Compound, Space group, Method, Average volume per atom [Å³/atom]
Te7 Ti3, R-3m, r²SCAN+rVV10, 28.0